r2SCAN meta-GGA gives CaPtZn3 (space group Cmcm) a Pt 5d orbital occupancy per atom of 9.5, a centre of gravity of the occupied Pt 5d states with respect to the Fermi energy of -3.19 eV, a Zn 3d orbital occupancy per atom of 10 and a centre of gravity of the occupied Zn 3d states with respect to the Fermi energy of -7.46 eV. r2SCAN meta-GGA predicts that GaTiMn₂ (space group #123) has a Mn 3d orbital occupancy per atom of 5.8, a centre of gravity of the occupied Mn 3d states with respect to the Fermi energy of -2.21 eV, a Ti 3d orbital occupancy per atom of 3.0, a centre of gravity of the occupied Ti 3d states with respect to the Fermi energy of -1.81 eV, a Ga 4s orbital occupancy per atom of 1.2 and a centre of gravity of the occupied Ga 4s states with respect to the Fermi energy of -7.38 eV. r2SCAN+rVV10 gives C₁₈H₃₆B₂₀Cu₂ (space group #2) a H 1s orbital occupancy per atom of 0.8 and a barycentre of the filled part of the H 1s band referenced to the valence band edge E_v of -4.80 eV. r2SCAN+rVV10 gives C7H11N3O3 (space group P-1) a N 2p orbital occupancy per atom of 2.8 and a barycentre of the filled part of the N 2p band referenced to the valence band edge E_v of -5.27 eV. r2SCAN meta-GGA gives Pt₃RhSc₂Si₄ (space group #115) a Si 3p orbital occupancy per atom of 2.9 and a centre of gravity of the occupied Si 3p states with respect to the Fermi energy of -4.52 eV. r2SCAN meta-GGA predicts that ZrCo2Al5 (space group I4/mmm) has a Zr 4d orbital occupancy per atom of 3.5, a centre of gravity of the occupied Zr 4d states with respect to the Fermi energy of -2.13 eV, a Co 3d orbital occupancy per atom of 8.1, a centre of gravity of the occupied Co 3d states with respect to the Fermi energy of -1.83 eV, an Al 3p orbital occupancy per atom of 2.2 and a centre of gravity of the occupied Al 3p states with respect to the Fermi energy of -3.74 eV. r2SCAN+U+rVV10 predicts that NiSiF₆·6H₂O (space group #148) has a Ni 3d orbital occupancy per atom of 8.2, a barycentre of the filled part of the Ni 3d band referenced to the valence band edge E_v of -1.52 eV, a H 1s orbital occupancy per atom of 0.3, a barycentre of the filled part of the H 1s band referenced to the valence band edge E_v of -7.08 eV, a Si 3p orbital occupancy per atom of 0.6 and a barycentre of the filled part of the Si 3p band referenced to the valence band edge E_v of -5.82 eV. r2SCAN meta-GGA predicts that ytterbium oxide selenide (space group #164) has a Se 4p orbital occupancy per atom of 4.5 and a centre of gravity of the occupied Se 4p states with respect to the Fermi energy of -1.89 eV. r2SCAN meta-GGA predicts that Ga₅Zn₆Mg₃ (space group #59) has a Zn 3d orbital occupancy per atom of 10, a centre of gravity of the occupied Zn 3d states with respect to the Fermi energy of -8.05 eV, a Ga 4s orbital occupancy per atom of 1.5, a centre of gravity of the occupied Ga 4s states with respect to the Fermi energy of -6.84 eV, a Ga 4p orbital occupancy per atom of 3.3 and a centre of gravity of the occupied Ga 4p states with respect to the Fermi energy of -3.55 eV. r2SCAN meta-GGA predicts that Sn₂CoY₂ (space group #12) has a Sn 5p orbital occupancy per atom of 3.1 and a centre of gravity of the occupied Sn 5p states with respect to the Fermi energy of -2.61 eV. r2SCAN meta-GGA predicts that Ga₂AgRh₂ (space group #127) has a Ga 4p orbital occupancy per atom of 2.1 and a centre of gravity of the occupied Ga 4p states with respect to the Fermi energy of -3.87 eV. r2SCAN+rVV10 gives C12H7Cl3 (space group Cc) a C 2p orbital occupancy per atom of 3.0, a H 1s orbital occupancy per atom of 0.7, a barycentre of the filled part of the H 1s band referenced to the valence band edge E_v of -5.90 eV, a Cl 3p orbital occupancy per atom of 5.1 and a barycentre of the filled part of the Cl 3p band referenced to the valence band edge E_v of -3.43 eV. r2SCAN meta-GGA predicts that Ga₄Ni₃Y (space group #123) has an Y 4d orbital occupancy per atom of 2.1, a centre of gravity of the occupied Y 4d states with respect to the Fermi energy of -2.52 eV, a Ni 3d orbital occupancy per atom of 8.9, a centre of gravity of the occupied Ni 3d states with respect to the Fermi energy of -2.03 eV, a Ga 4s orbital occupancy per atom of 1.1 and a centre of gravity of the occupied Ga 4s states with respect to the Fermi energy of -6.77 eV. r2SCAN+U gives MnSb₄O₆Cl₂ (space group #19) a Mn 3d orbital occupancy per atom of 5.2, a barycentre of the filled part of the Mn 3d band referenced to the valence band edge E_v of -2.41 eV, a Sb 5s orbital occupancy per atom of 1.6, a barycentre of the filled part of the Sb 5s band referenced to the valence band edge E_v of -6.28 eV, a Sb 5p orbital occupancy per atom of 1.5 and a barycentre of the filled part of the Sb 5p band referenced to the valence band edge E_v of -3.82 eV. r2SCAN meta-GGA gives SnPdGd (space group #62) a Sn 5s orbital occupancy per atom of 1.3, a centre of gravity of the occupied Sn 5s states with respect to the Fermi energy of -7.70 eV, a Sn 5p orbital occupancy per atom of 3.0 and a centre of gravity of the occupied Sn 5p states with respect to the Fermi energy of -2.51 eV. r2SCAN meta-GGA gives SrCaMgZn (space group P4mm) a Zn 3d orbital occupancy per atom of 10 and a centre of gravity of the occupied Zn 3d states with respect to the Fermi energy of -7.12 eV.